Calculated properties

Task: estimate the HSE06//r2SCAN+rVV10 result for bare amorphous InGaZnO4 (remark: one small patch, and a learned potential made the glass; a thin slab's edges, which may be those of its other face).
Answer: valence band maximum relative to the vacuum level -8.01 eV and conduction band minimum relative to the vacuum level -4.99 eV

Q: What does HSE06//r2SCAN+rVV10 give for amorphous Si2N2O with 1.7 NH2, 3.4 OH and 3.4 NH per nm² (remark: one small patch, and a learned potential made the glass; the surface is metastable, as it has a lower form; a thin slab's edges, which may be those of its other face)?
A: The valence band maximum relative to the vacuum level is -6.24 eV.

Q: What does HSE06 give for free-standing monolayer 1T-HfS2 (remark: such values missed their lab check)?
A: The valence band maximum relative to the vacuum level is -7.06 eV.

Task: estimate the HSE06//r2SCAN+rVV10 result for β-Si3N4(0001) with 6.0 Cl and 6.0 NH per nm² (remark: a thin slab's edges, which may be those of its other face).
Answer: valence band maximum relative to the vacuum level -7.08 eV